Simulation summary

MS1 run on CaZrO3 [R3c], (11-20) surface, 5.6 Å film finished: CBM depth below vacuum = 1.76 eV
HISS run on NaTaN2 [I-42d], (110) surface, 15.0 Å film finished: CBM depth below vacuum = 2.34 eV
r2SCAN+D3(BJ) run on Ga2TeSe [#62], ultrathin sheet, 2-layer stack finished: CBM depth below vacuum = 3.84 eV
WC run on SrBaSeTe(11-20) surface [#160], d_slab = 11.6 Å finished: CBM depth below vacuum = 2.49 eV
HISS run on Sn2PbS2Se(110) surface [#36], d_slab = 5.7 Å finished: CBM depth below vacuum = 2.98 eV
HSE06 run on InMgLiO3(010) surface [#44], d_slab = 6.4 Å finished: CBM depth below vacuum = 2.55 eV
PBEsol run on hexagonal YH3O3(0001) surface [#176], d_slab = 5.2 Å finished: CBM depth below vacuum = 1.66 eV
PBEsol+D3(BJ) run on BiPbCsCl6(11-20) surface [#149], d_slab = 11.0 Å finished: CBM depth below vacuum = 3.67 eV
vdW-DF3-opt1 run on Bi2RbBr7(110) surface [#2], d_slab = 12.7 Å finished: CBM depth below vacuum = 3.55 eV
SCAN+rVV10 run on GeO2(001) surface [#12], d_slab = 10.5 Å finished: CBM depth below vacuum = 5.51 eV
HISS run on NiSn2F6 [#147], ultrathin sheet, 2-layer stack finished: CBM depth below vacuum = 2.47 eV
LDA run on SnGe3 [C2], (100) surface, 16.7 Å film, hydrogen-capped finished: CBM depth below vacuum = 4.04 eV